First-principles data

TMS-functionalized SiO$_{2}$(101) (α-cristobalite, 2.4 OTMS and 2.4 OH per nm²), band of the antisymmetric Si-O stretch of O bonded to two Si (the higher in wavenumber of 2 such; one mode per cell), 1.6 nm² cell | r²SCAN+rVV10 (remark: one of several forms of this termination) | bond length averaged over the stretching bonds 1.622 Å | Cartesian harmonic force constant k coupling the two atoms along their bond 25.5 eV/Å² | portion of the band attributable to the stated motion 79 %
silicon (001) (clean, 2x1 reconstruction), band of the Si-H stretch of SiH bonded to three Si (one mode per cell) at the reacting site after the step NH3(g) → NH2* + H* (at the two atoms of one dimer (bare Si and bare Si)), 2.4 nm² cell | r²SCAN+rVV10 (remark: the product may have lower forms) | bond length averaged over the stretching bonds 1.493 Å | Cartesian harmonic force constant k coupling the two atoms along their bond 16.1 eV/Å²